When Ta2NbP3 (R32, rhombohedral) is calculated with r2SCAN+SOC, the density of states N(E) averaged over approximately EF ± 0.2 eV is 0.145 states/eV per atom.
We ran hybrid DFT (HSE06) on a (10-10) slab of Zr2CoGa3 (about 9 Å thick (on the ordered crystal's own axes), with Sn for the outermost Ga) and found that its density of states N(E) averaged over approximately EF ± 0.2 eV is 0.563 states/eV per atom.
We ran hybrid DFT (HSE06) on a (001) slab of FeRh2Al8 (about 11 Å thick (on the ordered crystal's own axes), with In for the outermost Al) and found that its density of states N(E) averaged over approximately EF ± 0.2 eV is 0.190 states/eV per atom.
When the (10-10) surface plane of C14 Laves phase BaMg2 (17.0 Å film) is calculated with DFT-PBEsol, the density of states N(E) averaged over approximately EF ± 0.2 eV is 0.907 states/eV per atom.
We ran vdW-DF-C09 on the (11-20) surface of La3BiS2 (P-3m1) (4.3 Å film) (remark: doubtful) and found that its density of states N(E) averaged over approximately EF ± 0.2 eV is 0.674 states/eV per atom.
We ran DFT (r2SCAN) on the (010) surface plane of La2CoAg (P2_1/m, monoclinic) (11.1 Å film) and found that its density of states N(E) averaged over approximately EF ± 0.2 eV is 0.874 states/eV per atom.
We ran HISS on the (10-10) surface plane of MnFeAs (P-62m, hexagonal) (10.7 Å film) and found that its density of states N(E) averaged over approximately EF ± 0.2 eV is 0.298 states/eV per atom, its spin polarization near the Fermi level is 18.63 % and its highest spin magnetic moment among all atomic sites is 4.142 Bohr magnetons.
When the (101) surface plane of BaIr2B2 (I4/mmm, tetragonal) (3.7 Å film) is calculated with DFT-PBEsol (remark: doubtful), the density of states N(E) averaged over approximately EF ± 0.2 eV is 0.570 states/eV per atom.
We ran DFT-PBEsol on the (100) surface plane of Ti2Pd2Ag (P4/mbm, tetragonal) (3.7 Å film) and found that its density of states N(E) averaged over approximately EF ± 0.2 eV is 1.481 states/eV per atom.
We ran DFT (r2SCAN) on the (001) surface of Sr2Pt2Al3 (C2/m) (12.9 Å film) (remark: doubtful) and found that its density of states N(E) averaged over approximately EF ± 0.2 eV is 0.346 states/eV per atom.
When BaMg2AuAg (I4mm) is calculated with r2SCAN+SOC, the density of states N(E) averaged over approximately EF ± 0.2 eV is 0.479 states/eV per atom.
We ran r2SCAN+SOC on the (100) surface plane of TaIr5 (Cmmm, orthorhombic) (5.8 Å film) and found that its density of states N(E) averaged over approximately EF ± 0.2 eV is 1.055 states/eV per atom.
We ran r2SCAN+SOC on the (101) surface plane of CuInSn (P4_2/mmc, tetragonal) (3.6 Å film) and found that its density of states N(E) averaged over approximately EF ± 0.2 eV is 0.464 states/eV per atom.
We ran DFT (r2SCAN) on the (100) surface plane of LaAu2Ag2 (I4/mmm, tetragonal) (6.0 Å film) and found that its density of states N(E) averaged over approximately EF ± 0.2 eV is 0.486 states/eV per atom.
When the (110) surface plane of BaMg3 (Fm-3m, cubic) (16.5 Å film) is calculated with DFT-PBEsol, the density of states N(E) averaged over approximately EF ± 0.2 eV is 0.777 states/eV per atom.
When the (11-20) surface plane of HfPdNiAl (P-6m2, hexagonal) (6.2 Å film) is calculated with DFT (LDA), the density of states N(E) averaged over approximately EF ± 0.2 eV is 0.834 states/eV per atom.